NiSbSe (P2₁3) was studied in r2SCAN+rVV10, where its density equals 7.69 g/cm³, its energy above competing phases equals -28 meV/atom, its cohesive energy equals 3.80 eV/atom and its states at Fermi level equals 0.45 per eV per atom.
CdI2-type HfS₂ was studied in r2SCAN+rVV10, where its density equals 6.00 g/cm³, its energy above competing phases equals -87 meV/atom and its cohesive energy equals 6.09 eV/atom. In experiments on it, the density is 6.03 g/cm³.
Nd3Co13B2 (P6/mmm) was studied in DFT-r2SCAN, where its density equals 8.48 g/cm³, its energy above competing phases equals 66 meV/atom and its states at Fermi level equals 0.89 per eV per atom.
Within DFT-r2SCAN, TlErS₂ (R3̄m) is found to have a density of 7.06 g/cm³ and an energy above competing phases of -36 meV/atom. Measurements on it find a density of 6.9 g/cm³ (alpha-NaFeO2 type).
Within r2SCAN+rVV10, BaSe2S (P-421m) is found to have a density of 4.96 g/cm³, an energy above competing phases of 52 meV/atom and a cohesive energy of 3.91 eV/atom.
Within DFT-r2SCAN, Ba₃In₃N₅ (C2/c) is found to have a density of 6.18 g/cm³, an energy above competing phases of 209 meV/atom and a cohesive energy of 3.77 eV/atom.
BGO (Bi₄Ge₃O₁₂) was studied in DFT-r2SCAN, where its density equals 7.06 g/cm³, its energy above competing phases equals -25 meV/atom and its cohesive energy equals 4.49 eV/atom. When it is measured, the density is 7.13 g/cm³ (298 K).
AgIn₅Se₈ (P4̄2m) was studied in r2SCAN+rVV10, where its density equals 5.52 g/cm³, its energy above competing phases equals 6 meV/atom and its cohesive energy equals 3.34 eV/atom.
Within DFT-r2SCAN, Ag₂CdZn₃In₂S₈ (P1) is found to have a density of 4.63 g/cm³, an energy above competing phases of 13 meV/atom and a cohesive energy of 3.22 eV/atom.
Within DFT-r2SCAN, TiGeO₄ (Cmmm) is found to have a density of 5.17 g/cm³, an energy above competing phases of 15 meV/atom and a cohesive energy of 5.88 eV/atom.
Ba₂Hf₇O₁₆ (R3̄) was studied in DFT-r2SCAN, where its density equals 9.14 g/cm³, its energy above competing phases equals 46 meV/atom and its cohesive energy equals 7.46 eV/atom.
Cu₂MgSiTeS₃ (Cm) was studied in DFT-r2SCAN, where its density equals 4.07 g/cm³, its energy above competing phases equals 71 meV/atom and its cohesive energy equals 3.84 eV/atom.
CaY₃Se₄ (I4/mmm) was studied in r2SCAN+rVV10, where its density equals 5.40 g/cm³, its energy above competing phases equals 14 meV/atom, its cohesive energy equals 5.36 eV/atom and its states at Fermi level equals 0.37 per eV per atom.
NaSc₃Se₄ (R3̄m) was studied in DFT-r2SCAN, where its density equals 4.55 g/cm³, its energy above competing phases equals 13 meV/atom, its cohesive energy equals 4.73 eV/atom and its states at Fermi level equals 0.46 per eV per atom.
Ti3Cu2 (I4/mmm) was studied in DFT-r2SCAN, where its density equals 6.10 g/cm³, its energy above competing phases equals 56 meV/atom, its cohesive energy equals 4.44 eV/atom and its states at Fermi level equals 1.11 per eV per atom.
BaCrTeO6 (C2) was studied in r2SCAN+U, where its density equals 5.16 g/cm³ and its energy above competing phases equals 19 meV/atom.
NaLiGeF₆ (P312) was studied in r2SCAN+rVV10, where its density equals 3.46 g/cm³, its energy above competing phases equals 0 meV/atom and its cohesive energy equals 4.33 eV/atom.
Within DFT-r2SCAN, Hf₂FeAl₃ (R3̄m) is found to have a density of 8.30 g/cm³, an energy above competing phases of 7 meV/atom, a cohesive energy of 5.15 eV/atom and a states at Fermi level of 0.65 per eV per atom.
Within r2SCAN+rVV10, Ca3SnSe4 (P4/mmm) is found to have a density of 4.40 g/cm³, an energy above competing phases of 22 meV/atom and a cohesive energy of 4.47 eV/atom.
Within r2SCAN+rVV10, CaMg2As2 (P-3m1) is found to have a density of 3.43 g/cm³, an energy above competing phases of -112 meV/atom and a cohesive energy of 3.53 eV/atom. In experiments on it, the density is 3.4 g/cm³ (Al2CaSi2 type, X-ray density).
Within r2SCAN+rVV10, Bi2CuSe3Cl (P21/m) is found to have a density of 7.11 g/cm³, an energy above competing phases of 20 meV/atom and a cohesive energy of 3.18 eV/atom.
Within DFT-r2SCAN, Cu₂ZnSiTe₂S₂ (C2) is found to have a density of 5.12 g/cm³, an energy above competing phases of 54 meV/atom and a cohesive energy of 3.46 eV/atom.
Within DFT-r2SCAN, LaPtGeSi (Cmcm) (nonmagnetic calculation) is found to have a density of 8.81 g/cm³, a cohesive energy of 5.55 eV/atom and a states at Fermi level of 0.341 per eV per atom.
Within DFT-r2SCAN, CuIn₃P₂Se₂ (P4̄m2) is found to have a density of 5.18 g/cm³, an energy above competing phases of 5 meV/atom and a cohesive energy of 3.33 eV/atom.
Within DFT-r2SCAN, NdFe2P2 (I4/mmm) is found to have a density of 6.51 g/cm³, an energy above competing phases of 40 meV/atom and a states at Fermi level of 0.39 per eV per atom.
Sc2Au (Pnma) was studied in DFT-r2SCAN, where its density equals 7.47 g/cm³, its energy above competing phases equals -91 meV/atom, its cohesive energy equals 4.54 eV/atom and its states at Fermi level equals 0.57 per eV per atom.
Ti₂GaN MAX phase was studied in r2SCAN+rVV10, where its density equals 5.82 g/cm³, its energy above competing phases equals -39 meV/atom, its cohesive energy equals 5.79 eV/atom and its states at Fermi level equals 0.40 per eV per atom. In experiments on Ti2GaN (P63/mmc), the density is 5.75 g/cm³ (hexagonal, from lattice parameters).
Within DFT-r2SCAN, Tc₂PdPt₈ (C2/m) is found to have a density of 18.74 g/cm³, an energy above competing phases of -1 meV/atom, a cohesive energy of 5.78 eV/atom and a states at Fermi level of 0.94 per eV per atom.
HfTi₂N₄ (Fd3̄m) was studied in DFT-r2SCAN, where its density equals 6.78 g/cm³, its energy above competing phases equals 111 meV/atom and its cohesive energy equals 6.63 eV/atom.
Within DFT-r2SCAN, K₂Er₂B₂TeO₁₀ (P2₁/c) is found to have a density of 5.66 g/cm³ and an energy above competing phases of -14 meV/atom.
Within r2SCAN+rVV10, ZrSeS (P21/m) is found to have a density of 4.59 g/cm³, an energy above competing phases of 2 meV/atom and a cohesive energy of 5.60 eV/atom.
Within DFT-r2SCAN, Na2ZnPtO4 (P2/c) is found to have a density of 7.02 g/cm³, an energy above competing phases of -3 meV/atom and a cohesive energy of 4.00 eV/atom.